Simulation summary

Formula; Space group; System; Functional; Result
BeHg₃S₄; P4̄3m; -; DFT (r2SCAN); theoretical E_gap 0.72 eV
CoPS; Pmn21; -2% uniaxial strain along [100]; PET-OMat-S (machine-learned potential); lowest zone-center optical phonon frequency (negative if imaginary) 192.3 cm^-1
SrLaGa4; I-4m2; -; rMS-RPBEl; mean density of states in a window of roughly ±0.2 eV centred on EF 0.736 states/eV per atom
Ga₂Al₃PAs₄; R3m; -; WC; orientationally averaged effective hole mass (harmonic average) 0.187 mₑ